First-principles data

1. low-density amorphous InGaZnO4 (5.24 g/cm³), O atom (bonded to 2 In and 1 Zn; to 2 In, 1 Ga and 1 Zn without the defect; 3.57 Å from the defect) at interstitial H (charge +1; as a hydroxyl; nearest metals Ga at 2.4 Å, Zn at 2.4 Å, In at 3.1 Å, Ga at 3.3 Å and Ga at 3.3 Å): DFT-r2SCAN (remark: such values missed their lab check; a learned potential made the glass) quadrupole coupling C_Q of ¹⁷O 5.07 MHz, field-gradient asymmetry η 0.13
2. amorphous multicomponent oxide with In, Ga and Zn cations in a mole ratio of 1:2:1, O atom (bonded to 2 Ga and 1 Zn at 1.82 to 2.02 Å), undefected host, quenched structure no. 3: LAK on r2SCAN geometries (remark: such values missed their lab check; a learned potential made the glass) quadrupole coupling C_Q of ¹⁷O 4.52 MHz